DFT results

With HSE06, we obtain for Pb on Ga's site in wurtzite GaN in P63mc (charge 0, spin 1/2, about C3v symmetry, nucleus: Ga with 4 N at 1.92 to 1.95 Å, 1.92 Å from the atom with the most spin, mean of 3 alike) (remark: the isotropic part lacks core polarization) a principal ⁶⁹Ga hyperfine value (smallest in size) of -19.8 MHz, a principal ⁶⁹Ga hyperfine value (middle in size) of -21.6 MHz and a principal ⁶⁹Ga hyperfine value (largest in size) of -22.3 MHz.